Calculated properties

- InRu2Ta (Fm-3m), temperature: 300, mass of: Ta, mass: 92.9: Boltzmann equation in PET-MAD, on a structure that the potential relaxed and DFT didn't, with Ta's mass set to 92.9 mean relative phonon linewidth at 300 K (BTE, machine-learning potential, one element's mass changed) 0.32 %, wave-like tunneling fraction of κL at 300 K from the Boltzmann transport equation with a machine learning potential and one element's atomic mass altered 0.61 %, four-phonon scattering fraction for heat-carrying phonons at 300 K (BTE, MLIP, one element's mass changed) 9.9 %, phonon mean free path at 50% cumulative lattice thermal conductivity at 300 K (BTE, machine-learning potential, one element's mass changed) 35.4 nm
- Se9Sn2Sr4 (Pbam): r2SCAN+rVV10 with independent particles and HSE06's gap variation of the optical absorption onset with polarisation 0.35 eV, independent-particle electronic dielectric constant 6.95, theoretical maximum solar cell efficiency for a film 500 nm thick 23.8 %, linear absorption coefficient at a wavelength of 589 nm 5.57 per μm
- AlCoO3 (R-3), temperature: 300: Boltzmann equation in r2SCAN BTE-calculated mean phonon thermal conductivity κph at 300 K using the r²SCAN functional 42.71 W/m-K, r2SCAN phonon thermal conductivity κph in the direction of poorest heat conduction at 300 K 41.6 W/m-K, anisotropy factor κ_lat(max)/κ_lat(min) at T = 300 K from the BTE with the r2SCAN meta-GGA 1.04, mean relative phonon linewidth at 300 K (BTE, r2SCAN) 0.47 %, Wigner coherence term as a fraction of the total lattice thermal conductivity at 300 K (r2SCAN, Boltzmann transport) 0.55 %
- CdGa6As4Se4 (F-43m): r2SCAN+rVV10 K0 59 GPa
- CoFe3Si4 (P3): r2SCAN theoretical density 6.51 g/cm^3, formation energy ΔEcp relative to the most competing phases -2 meV per atom, E_coh 5.01 eV/atom, electronic DOS g(EF) 0.20 per eV per atom
- AuLaLiO6Y (P2_1): r2SCAN theoretical density 7.25 g/cm^3, formation energy ΔEcp relative to the most competing phases 36 meV per atom, E_coh 5.31 eV/atom
- SiPF7 (R3m), (0001) surface: r2SCAN+rVV10 γ_surf 0.11 J/m^2
- Bi2Ca2O12Ta2Ti (P1): r2SCAN shear modulus 66 GPa, E 162 GPa